We ran r2SCAN meta-GGA on a Zn atom (bonded to 4 O; 2.27 Å from the defect) at an O vacancy holding two H (charge +2; as one H on metal and a hydroxyl; the missing O was bonded to 2 In, 1 Ga and 1 Zn; nearest metals In at 2.2 Å, Zn at 2.2 Å, In at 2.3 Å, Ga at 2.3 Å and In at 3.4 Å) in amorphous In-Ga-Zn-O (In:Ga:Zn = 5:1:3) (remark: not checked against measurements; a learned potential made the glass; without the cell's charged background, about 0.2 eV higher per unit of positive charge; with the core hole its sign may differ) and found that its Zn 1s binding energy shift in the initial-state approximation, relative to the Zn mean in the pristine film is 0.07 eV and its change in the atom's initial-state Zn 1s binding energy on introducing the defect is 0.26 eV.
We ran PBEsol on rescaled r2SCAN geometries on cleavage through a sheet of P on Rh sites in the (111) plane of cubic rhodium (Fm-3m, No. 225) (phosphorus sheet concentration 4.0/nm², equivalent to 1 in every 4 primitive planar cells, neutral supercell, split at an interlayer distance of 2.19 Å) (remark: the same calculation in r2SCAN missed its lab check) and found that its change in relaxed work of separation per P atom (bulk-to-surface segregation energy, negative if embrittling) is -1.29 eV and its change in relaxed work of separation ΔW_sep/W_sep,0 relative to the pure crystal is -17.1 %.
We ran HSE06 hybrid DFT on Sc on Mg's site in MgO (Fm-3m) (charge 0, spin 1/2, about D4h symmetry, nucleus: O with 6 Mg at 2.10 to 2.11 Å, 3.64 Å from the atom with the most spin, mean of 8 alike) and found that its ¹⁷O A_iso is -0.14 MHz, its ¹⁷O anisotropic hfi parameter (A∥ − a)/2 is -0.25 MHz, its ¹⁷O CQ is 0.04 MHz and its atomic spin population (Voronoi partitioning) is 0.001 electrons.
When asymmetric-dimer Si0.5Ge0.5(100)-p(2×2) dosed from the pristine state to 4.9 adsorbed H per nm² (1.23 nm² slab cell) is calculated with r2SCAN+rVV10 (remark: one random arrangement of the alloy), the back-bond scission count per cell is 0.